Computed values

Formula & Symmetry & System & Method & Theoretical largest eigenvalue gap in the neighborhood of the Fermi level [eV] & Theoretical energy separation between the highest filled and lowest empty states [eV] \\
\hline
triclinic Pb$_3$SSe$_3$Sn & P1 & V$_{Pb}^{0}$ (site 3 of 3), 32-atom cell & DD-r2SCANH & 0.580 & 0.580 \\